Calculations on a N–As defect pair (Nᵢ–As_N) in wurtzite GaN with r2SCAN yield a binding energy (positive if they attract) (As_N(0) + N_i(+1) → As_N–N_i(+1)) of -0.39 eV and a binding energy (positive if they attract) (As_N(0) + N_i(0) → As_N–N_i(0)) of -0.18 eV.
Calculations on Li on Ga's site next to Li on Ga's site in β-Ga2O3 (C2/m) with HSE06 yield a binding energy (positive if they attract) (Li_Ga(0) + Li_Ga(0) → Li_Ga–Li_Ga(0)) of 1.99 eV, a binding energy (positive if they attract) (Li_Ga(-1) + Li_Ga(0) → Li_Ga–Li_Ga(-1)) of 1.27 eV and a binding energy (positive if they attract) (Li_Ga(-2) + Li_Ga(-1) → Li_Ga–Li_Ga(-3)) of -0.14 eV.
Calculations on a vacancy–Sn defect pair (V_O–Sn_Zn) in wurtzite ZnO (P6₃mc) with HSE06 yield a binding energy (positive if they attract) (Fermi level at mid-gap) of 0.36 eV, a binding energy (positive if they attract) (Fermi level at the conduction band's bottom) of 0.87 eV and a binding energy (positive if they attract) (between neutral defects) of 0.87 eV.
With HSE06, we obtain for a vacancy–S defect pair (V_C–S_C) in 4H-SiC (remark: S_C–v_C(+4) may not be converged) a binding energy (positive if they attract) (S_C(+2) + v_C(+2) → S_C–v_C(+4)) of -1.34 eV.
Calculations on an O–In defect pair (Oᵢ–In_Si) in diamond cubic Si with HSE06 yield a binding energy (positive if they attract) (Fermi level at the valence band's top) of 0.14 eV, a binding energy (positive if they attract) (Fermi level at mid-gap) of -0.19 eV, a binding energy (positive if they attract) (Fermi level at the conduction band's bottom) of -0.19 eV and a binding energy (positive if they attract) (between neutral defects) of 0.03 eV.
With PBE0, we obtain for Zr on Hf's site next to a vacancy of Hf in monoclinic HfO2 (P21/c) (remark: the host may rearrange around Zr_Hf–v_Hf(-1); the host may rearrange around v_Hf(-1)) a binding energy (positive if they attract) (Zr_Hf(0) + v_Hf(-1) → Zr_Hf–v_Hf(-1)) of 0.09 eV.
Calculations on a vacancy–P defect pair (V_O–P_Si) in alpha-quartz SiO₂ with PBE0 (remark: P_Si–v_O(+3) may not be converged) yield a binding energy (positive if they attract) (P_Si(+1) + v_O(+2) → P_Si–v_O(+3)) of -2.20 eV.
Calculations on a Ta–Ga defect pair (Ta_Zr–Ga_Zr) in m-ZrO₂ with HSE06 (remark: some electrons of Ga_Zr–Ta_Zr(-3) may be the host's own) yield a binding energy (positive if they attract) (Fermi level at the conduction band's bottom) of 0.19 eV.
Calculations on a vacancy–Sb defect pair (V_Ge–Sb_Ge) in rutile GeO₂ with PBE0 (remark: the host may rearrange around Sb_Ge–v_Ge(0); the host may rearrange around v_Ge(-1); v_Ge can rearrange into a lower defect) yield a binding energy (positive if they attract) (Sb_Ge(+1) + v_Ge(-1) → Sb_Ge–v_Ge(0)) of 1.09 eV.
With PBE0, we obtain for a Si–Si defect pair (Si_Hf–Si_Hf) in HfZrO₄ (Pc) (ordered alloy) (remark: some electrons of Si_Hf–Si_Hf(-2) may be the host's own) a binding energy (positive if they attract) (Si_Hf(-1) + Si_Hf(-1) → Si_Hf–Si_Hf(-2)) of 1.09 eV.
Calculations on an O–Si defect pair (Oᵢ–Si_La) in A-La₂O₃ with HSE06 (remark: the host may rearrange around Si_La–O_i(-3)) yield a binding energy (positive if they attract) (Si_La(-1) + O_i(-2) → Si_La–O_i(-3)) of 0.56 eV.
With PBE0, we obtain for Na on Ca's site next to Y on Ca's site in CaF2 (Fm-3m) a binding energy (positive if they attract) (Na_Ca(0) + Y_Ca(+1) → Na_Ca–Y_Ca(+1)) of 0.20 eV and a binding energy (positive if they attract) (Na_Ca(-1) + Y_Ca(+1) → Na_Ca–Y_Ca(0)) of 0.56 eV.
Calculations on a H–vacancy defect pair (Hᵢ–V_N) in wurtzite AlN (P6₃mc) with HSE06 (remark: the atom fills the vacancy) yield a binding energy (positive if they attract) (v_N(+1) + H_i(+1) → v_N–H_i(+2)) of 1.35 eV.
With r2SCAN, we obtain for As on Te's site next to Ga on Cd's site in zinc-blende CdTe (F-43m) a binding energy (positive if they attract) (As_Te(-1) + Ga_Cd(+1) → As_Te–Ga_Cd(0)) of 0.62 eV.
Calculations on Mg on Si's site next to interstitial H in beta-Si3N4 (P63/m) with r2SCAN yield a binding energy (positive if they attract) (Mg_Si(-1) + H_i(+1) → Mg_Si–H_i(0)) of 1.19 eV, a binding energy (positive if they attract) (Mg_Si(-2) + H_i(+1) → Mg_Si–H_i(-1)) of 1.86 eV and a binding energy (positive if they attract) (Mg_Si(-2) + H_i(-1) → Mg_Si–H_i(-3)) of -0.78 eV.
With HSE06, we obtain for a H–S defect pair (Hᵢ–S_As) in CuAu-I ordered InGaAs₂ (P4̄m2) (ordered alloy) a binding energy (positive if they attract) (Fermi level at the valence band's top) of -0.32 eV, a binding energy (positive if they attract) (Fermi level at mid-gap) of -0.24 eV, a binding energy (positive if they attract) (Fermi level at the conduction band's bottom) of 0.38 eV and a binding energy (positive if they attract) (between neutral defects) of 0.38 eV.
Calculations on P on Ge's site next to interstitial O in zinc-blende SiGe (F-43m) (an ordered alloy) with HSE06 yield a binding energy (positive if they attract) (Fermi level at the valence band's top) of 0.32 eV, a binding energy (positive if they attract) (Fermi level at mid-gap) of 0.32 eV, a binding energy (positive if they attract) (Fermi level at the conduction band's bottom) of 0.63 eV and a binding energy (positive if they attract) (between neutral defects) of 0.33 eV.